DFT results

DFT-HSE06 gives W2Mo2SeTe7 (Cm) (-1% biaxial strain in the (100) plane) a computed band gap Eg of 1.2 eV.